Simulation summary

Ge4 Ir1 (P3_121); r²SCAN; V/N: 17.5 Å³ per atom
Hf1 S6 Sn1 Ti1 (R-3), R-3 ordered phase, 100% dissimilar pairs; r2SCAN+D3(BJ); V/N: 21.6 Å³ per atom